alpha-quartz SiO2, arsenic–aluminum defect pair (As_Si–Al_Si), charge +1, spin 1/2, about C1 symmetry, nucleus: Si with 4 O at 1.59 to 1.68 Å, 1.68 Å from the atom with the most spin; PBEsol on HSE06 geometries (remark: HSE06, which gave the structure, may spread the hole too far); net spin on the atom (in its Voronoi cell): -0.006 electrons
m-ZrO2, fluorine on the oxygen site (F_O), charge 0, spin 1/2, on the O site with 3 Zr at a mean 2.09 Å, about C1 symmetry, nucleus: F with 3 Zr at 2.19 to 2.28 Å and 1 O at 2.49 Å, part of the defect, 2.22 Å from the atom with the most spin; HSE06; net spin on the atom (in its Voronoi cell): 0.011 electrons; net p spin on the atom (in its PAW sphere): 0.001 electrons
sinoite (Si2N2O), copper on the silicon site (Cu_Si), charge 0, spin 3/2, about C1 symmetry, nucleus: Si with 1 O at 1.62 Å and 3 N at 1.71 to 1.73 Å, 3.16 Å from the atom with the most spin; r2SCAN on HSE06 geometries; net spin on the atom (in its Voronoi cell): 0.001 electrons
Si, zinc-vacancy complex (V_Si–Zn_Si), charge -2, spin 1, about C3v symmetry, nucleus: Si with 4 Si at 2.36 to 2.37 Å, 3.98 Å from the atom with the most spin, mean of 6 alike; r2SCAN on HSE06 geometries; net spin on the atom (in its Voronoi cell): 0.029 electrons
β-Si3N4 (P63/m), Ti on Si's site next to interstitial H, charge -2, spin 1/2, about Cs symmetry, nucleus: Ti with 1 H at 1.78 Å and 4 N at 1.93 to 2.07 Å, part of the defect and with the most spin; HSE06; net spin on the atom (in its Voronoi cell): 0.838 electrons; net s spin on the atom (in its PAW sphere): 0.006 electrons; net p spin on the atom (in its PAW sphere): 0.006 electrons; net d spin on the atom (in its PAW sphere): 0.807 electrons
4H-SiC, manganese on the silicon site (Mn_Si), 4H polytype, charge 0, spin 3/2, on the hexagonal site of Si, about C3v symmetry, nucleus: C with 4 Si at 1.88 to 1.89 Å, 4.77 Å from the atom with the most spin, mean of 3 alike; r2SCAN on HSE06 geometries (remark: may be spin-contaminated); net spin on the atom (in its Voronoi cell): 0.005 electrons
monoclinic HfO2, cobalt on the hafnium site (Co_Hf), charge +2, spin 3/2, about C1 symmetry, nucleus: Hf with 7 O at 2.02 to 2.30 Å, 3.85 Å from the atom with the most spin; PBEsol on HSE06 geometries (remark: a lower, rearranged state exists; the ground state is unsure; another electronic state than HSE06's); net spin on the atom (in its Voronoi cell): -0.013 electrons
zinc-blende Si0.5Ge0.5, hydrogen–vacancy defect pair (H_i–V_Si), an ordered alloy, charge -1, spin 1, about C3v symmetry, nucleus: Ge with 3 Si at 2.40 to 2.43 Å and 1 H at 2.74 Å, with the most spin, mean of 3 alike; r2SCAN on HSE06 geometries; net spin on the atom (in its Voronoi cell): 0.280 electrons